Computed values

a free-standing (111) film of 6 cation layers cut from monoclinic (P21/c) Hf0.5Zr0.5O2, Hf and Zr in alternate planes, bare, doped with 1 Sr for Hf and 1 O vacancy per 49 Å² cell, dopants in the outermost cation layer by LDA on r²SCAN+rVV10 geometries (remark: the same calculation in r2SCAN+rVV10 missed its lab check) => segregation energy from the film center, negative if favorable -2.064 eV per Sr